| formula | symmetry | functional | resistivity times mean free path along worst axis [×10⁻¹⁶ Ω m²] |
|---|---|---|---|
| AgIr2O6 | P-31m | r²SCAN | 26.3 |